Calculated properties

| Formula | Symmetry | Case | Theory | E_form (EF at midgap) [eV] |
|---|---|---|---|---|
| CaBa2F6 | Immm, #71 | Y_Ba center, in the growth limit that most favours this defect | r2SCAN with HSE06 band edges | -2.80 |
| ordered Cd0.5Zn0.5Te | I-42d, #122 | Sm_Cd center, in the growth limit that most favours this defect | r2SCAN+rVV10 with HSE06 band edges | 1.34 |